Simulation summary

Bi1 La1 O12 Ta2 Y2 [#13]; r²SCAN; E_f: -3.08 eV atom⁻¹